Ca3GaAs3 (#62) by r2SCANh -> formation energy -1.22 eV/atom
LaRhSe3 (#62) by r²SCAN -> formation energy -1.43 eV/atom
rock-salt vanadium monocarbide by r²SCAN -> formation energy -0.53 eV/atom; vs observed: formation enthalpy -100.9 kJ/mol (NaCl type)
Ni7As (#225) by r²SCAN -> formation energy -0.05 eV/atom
NaGaTe2 (I4/mcm) by r2SCAN+rVV10 -> formation energy -0.71 eV/atom
MnTi3Se6 (#148) by r²SCAN -> formation energy -1.27 eV/atom
AlGe2Bi (#122) by r2SCAN+rVV10 -> formation energy 0.13 eV/atom
gugiaite (Ca2BeSi2O7) by r²SCAN -> formation energy -3.24 eV/atom
VRu4Ga3 (#166) by r²SCAN -> formation energy -0.44 eV/atom
Y3Au3Sb4 (#220) by HSE06 -> formation energy -0.95 eV/atom
La3PbO (Pm-3m) by r²SCAN -> formation energy -1.62 eV/atom
Nd2Rh4Sn3 (#64) by r²SCAN -> formation energy -0.78 eV/atom
La2Pd5Ga3 (#115) by r²SCAN -> formation energy -0.82 eV/atom
Ba3Sr3Sb2N2 (P63/mmc) by r²SCAN -> formation energy -1.10 eV/atom
TbScS3 (#62) by r2SCAN+rVV10 -> formation energy -2.34 eV/atom
Cu2BeSiS4 (#82) by r2SCAN+rVV10 -> formation energy -0.74 eV/atom
Mg5In2 (#72) by r²SCAN -> formation energy -0.12 eV/atom
MnGe2 (#140) by r²SCAN -> formation energy 0.07 eV/atom
fluorite-type strontium chloride (#225) by r²SCAN -> formation energy -2.85 eV/atom; vs observed: formation enthalpy -198.1 kcal/mol (single crystal, 298 K)
La3ZrO (#221) by PBEsol -> formation energy -1.09 eV/atom
Ba2MgCoCr2F14 (#15) by r2SCAN+U -> formation energy -3.44 eV/atom
UMn (#227) by r²SCAN -> formation energy -0.11 eV/atom
BaBi2 (#11) by r2SCAN+rVV10 -> formation energy -0.82 eV/atom
Sr2Zn5Si3 (#99) by r²SCAN -> formation energy -0.36 eV/atom
Cu2ZnSiTe2S2 (#1) by r²SCAN -> formation energy -0.41 eV/atom
Sc10Tl4O3 (#139) by r²SCAN -> formation energy -1.39 eV/atom
TiTaN (#129) by r²SCAN -> formation energy -1.25 eV/atom
lanthanum monotelluride (LaTe) (#194) by r2SCAN+rVV10 -> formation energy -1.76 eV/atom; vs observed: LaTe (Fm-3m): formation enthalpy -279.2 kJ/mol (298 K, Knudsen effusion mass spectrometry)
silicon (Si) (#206) by r²SCAN -> formation energy 0.19 eV/atom
CsCl-type CaPd (#221) by r²SCAN -> formation energy -0.66 eV/atom
SrIn2As2 (#194) by r²SCAN -> formation energy -0.81 eV/atom
Sr4SnO6 (#167) by r²SCAN -> formation energy -2.74 eV/atom